First-principles data

PBEsol gives Zn₂WO₄ in C2/c, monoclinic (remark: without LO-TO splitting) a maximum zone-center phonon frequency (no LO-TO splitting) of 855 cm-1.